Computed values

- HfNb3Pt4Ge4 (Pm): r²SCAN avg. distance from Hf to its 15 NNs 3.045 Å, avg. distance from Nb to its 15 NNs 3.035 Å
- Hf<sub>3</sub>ZrCo<sub>4</sub>Zn<sub>2</sub> (C2, No. 5): r²SCAN avg. distance from Hf to its 15 NNs 2.967 Å, avg. distance from Zr to its 15 NNs 2.971 Å